Simulation summary

Calculations on the rhombohedral Al2O3 (01-12)/ZnO2H2 (001) heterointerface with r²SCAN+rVV10 with HSE06 band edges yield a VBO (Al2O3 − ZnO2H2) of 0.751 eV and a CBO (Al2O3 − ZnO2H2) of 4.02 eV.
Calculations on Mn2FeB2 (Cmmm) with r2SCAN yield a K_0 of 240 GPa.
Calculations on Zr3NbO (Pm-3m) with r2SCAN yield a r2SCAN work of adhesion to Mg(0001) of 2.43 J m-2 and a wetting ratio with the magnesium (0001) surface calculated using the r²SCAN meta-GGA of 1.99.
Calculations on a (1 1 4) slab of MgPd11P2 (P4/mmm) with r2SCAN yield a surface energy of 1.4 J m-2.
Calculations on PdCoO2 (01-12)/SnO2 (110), fit 2 with r²SCAN+rVV10 yield a shortest distance across the interface of 1.85 Å and an interface dipole barrier of -1.16 eV.
With r²SCAN+rVV10, we obtain for MgAu (110)/CdZnTe2 (100) [zincblende (110)] (remark: this method failed a lab check: work of separation) a work of separation (WoS) of 0.928 J m-2.
With r²SCAN+rVV10, we obtain for CdF2 (110)/CuBSe2 (101), fit 2 a work of separation (WoS) of 0.768 J m-2, a shortest distance across the interface of 1.96 Å and an interface dipole barrier of -0.358 eV.
Calculations on ZrAl2Si (I-4m2) with r2SCAN yield a density of 4.38 g/cm3, a formation energy with respect to competing phases of 52 meV per atom, a cohesive energy per atom of 4.85 eV atom⁻¹ and a D(E_F) of 0.21 per eV per atom.
Calculations on the YNi2 (110)/SrTiO3 (110) interface with r²SCAN+rVV10 with HSE06 band edges (remark: this method failed a lab check: a barrier's change between two metals on one substrate) yield a Φ_Bn of 0.0975 eV and a Φ_Bp of 3.24 eV.
Calculations on the NaF (100)/BaSiF6 (11-20) heterointerface, fit 2 with r²SCAN+rVV10 with HSE06 band edges yield a VBO (NaF − BaSiF6) of 1.00 eV and a CBO (NaF − BaSiF6) of -0.475 eV.
With r²SCAN+rVV10, we obtain for Mo (110)/TiN (001) an interfacial cleavage energy of 2.71 J m-2, an adhesion work (no more than twice the surface energy of the metal) of 2.71 J m-2, a contact angle θ of 101 degrees and a vertical distance across the interface of 2.31 Å.
Calculations on Hf6BSb2 (P-62m) with r2SCAN yield a −ΔE for reaction with Mg(s) of 0.00 eV per Mg atom and a weight gain in the first step of magnesium uptake of 0.0 %.